We ran r²SCAN on Li2ZnBrCl3 in Cm and found that its maximum zone-centre phonon frequency ω_max of the modelled cell is 367.4 cm^-1 and its mixing enthalpy with respect to P-42m Li2ZnBr4 and P-42m Li2ZnCl4 is 1.598 meV per atom.
When SnLuLa2N in #123 is calculated with HSE06, the calculated bandgap is 0.0 eV.
When GaPdTiLi in #216 is calculated with PBEsol, the harmonic average of the effective mass of holes over crystal directions is 1.039 m_e, the VRH shear modulus G is 68.87 GPa, the aggregate Young's modulus Y (VRH) is 175.6 GPa, the elastic modulus C11 is 173.6 GPa and the elastic modulus C12 is 108.1 GPa.
We ran vdW-DF-C09 on CrNi5 in Cmmm and found that its magnetic moment per atom is 0.3 μB per atom.
We ran PBEsol on AuPd4 in #71 (under biaxial strain of +1.5% in the (010) plane, other dimensions fixed) and found that its lowest optical phonon frequency at Γ (imaginary shown as negative) is 65.01 cm^-1.
We ran PBEsol on NbCs2F4 in #139 and found that its enthalpy of formation is -2.3 eV atom⁻¹.
When ordered AlP0.5As0.5 in #115 (under biaxial strain of -3% in the (110) plane, other dimensions fixed) is calculated with r²SCAN0, the calculated direct gap Eg,dir is 2.828 eV.
When NiSrSi in #129 is calculated with PBEsol, the atomic volume is 22 Å³ per atom.
When SrIrCoSi2 in I-4m2 is calculated with AM05, the calculated bandgap is 0.0 eV.
When NiCu in Pmmn is calculated with HISS, the calculated bandgap is 0.0 eV.
We ran PBEsol on ZnAgSc2 in #123 and found that its electrical resistivity at 300 K is 33 micro-ohm cm.
When Hg3La2Ca in #123 is calculated with r²SCAN, the lattice parameter along the a axis is 3.847 Å, the lattice constant c is 11.65 Å, the crystallographic density Dx is 8.858 g/cm^3 and the average nearest-neighbor distance is 3.334 Å.
When Al2CdSiN4 in #121 (P = 10 GPa) is calculated with HSE06, the atomic volume is 11 Å³ per atom.
We ran PBEsol on Al2C in #194 and found that its DOS within ~0.2 eV of EF is 0.061 states/eV per atom.
We ran rVV10 on InSbSeTe2 in #12 (+1% axial strain in the [010] direction) and found that its elastic strain energy is 0.459 meV per atom and its uniaxial stress (+ tensile, − compressive) is 0.465 GPa.
When Cs2TiF4Cl2 in C2/m (-1.6% biaxial strain in the (001) plane) is calculated with PBEsol, the lowest optical phonon frequency at Γ (imaginary shown as negative) is 47.55 cm^-1, the ε∞ (isotropic average) is 2.414 and the zero-frequency electronic refractive index (directional average) is 1.554.
When MoNb4Ta in #65 (-2% axial strain in the [100] direction) is calculated with HSE06, the DOS within ~0.2 eV of EF is 0.978 states/eV per atom, the elastic strain energy is 4.435 meV per atom and the uniaxial stress (+ tensile, − compressive) is -3.220 GPa.
When TiZrHfTe5S in #1 is calculated with r²SCAN+D3(BJ), the DOS within ~0.4 eV of EF is 0.347 states/eV per atom, the maximum zone-centre phonon frequency ω_max of the modelled cell is 290.8 cm^-1 and the mixing enthalpy with respect to R3 HfZrTiS6 and R3 HfZrTiTe6 is 8.582 meV per atom.
When CoHf2 in #140 is calculated with r²SCAN, the atomic volume is 18 Å³ per atom.
When AlGaBP3 in #20 is calculated with PET-MAD-S 1.6 (machine-learned potential), the enthalpy of formation is -0.4 eV atom⁻¹.
When zinc in #225 is calculated with PBEsol, the DOS within ~0.4 eV of EF is 0.315 states/eV per atom, the isotropically averaged Drude plasma energy is 11.69 eV and the (ρλ)_avg over directions is 5.823 10⁻¹⁶ Ω m². Measurements on Zn (P63/mmc) find a plasma energy of 10 eV.
When ordered Ta0.5Nb0.5B2 in #47 (1/1 SL) is calculated with HSE06, the calculated bandgap is 0.0 eV.
We ran AM05 on CdB2GeO6 in #148 and found that its enthalpy of formation is -2.0 eV atom⁻¹.
We ran r²SCAN on FeBi3O in #221 (lattice parameters set to Bi3GaO values) and found that its magnetic moment per atom is 0.6 μB per atom.
When Al3InP2SbAs in #38 (P = 6 GPa) is calculated with HISS+SOC, the calculated bandgap is 0.5 eV.
When KBrF2 in #166 is calculated with PET-MAD-S 1.6 (machine-learned potential), the lowest optical phonon frequency at Γ (imaginary shown as negative) is 96.72 cm^-1.
When Hg2CdSeTe2 in #119 is calculated with PBEsol, the lowest optical phonon frequency at Γ (imaginary shown as negative) is 21.03 cm^-1.
We ran SevenNet-l3i5 (machine-learned potential) on MnFeInGa in Pmmm (-3% biaxial strain in the (010) plane) (remark: doubtful: it relaxed to a cell whose proportions differ from the given one's by over 8%; without LO-TO splitting) and found that its ω_max(Γ) is 244 cm^-1.
We ran HSE06+D3 on Mg4Cl3FAt4 in I-42m (remark: without LO-TO splitting) and found that its ω_max(Γ) is 326 cm^-1.
We ran r²SCAN on ScSbO4 in #65 and found that its crystallographic density Dx is 5.383 g/cm^3, its average nearest-neighbor distance is 1.995 Å, its lattice parameter along the a axis is 6.598 Å, its unit-cell parameter b is 6.879 Å, its lattice constant c is 3.136 Å and its ⟨d⟩ from the Sb site to its 6 NNs is 2.001 Å.
When TlSbS3 in #36 is calculated with r²SCAN+D3(BJ), the lowest optical phonon frequency at Γ (imaginary shown as negative) is 26.57 cm^-1.
When Ti2PdFeZn2In2 in P-4m2 is calculated with r²SCAN (remark: doubtful), the DOS within ~0.2 eV of EF is 0.339 states/eV per atom, the degree of spin polarisation around EF is -26.52 % and the max. atomic spin moment ms is 2.538 μB.